GaPtNb (F-43m, No. 216); DFT (LDA) (remark: doubtful); hole effective mass (harmonic mean over directions): 0.167 m0
AlScY4N6 (C2/m, No. 12); DFT-PBEsol (remark: doubtful: the gap is so narrow that the bands may be inverted); hole effective mass (harmonic mean over directions): 0.406 m0
TiHf2Se3S3 (P1, No. 1); vdW-DF2; hole effective mass (harmonic mean over directions): 0.376 m0; Hf2TiSe6–Hf2TiS6 mixing energy (R-3 endmembers as reference): 0.949 meV/atom
Pb2SnCl6 (R-3m); DFT (LDA); hole effective mass (harmonic mean over directions): 1.800 m0; G_Hill: 9.35 GPa; E_VRH: 24.89 GPa; C11: 46.74 GPa; C12: 21.14 GPa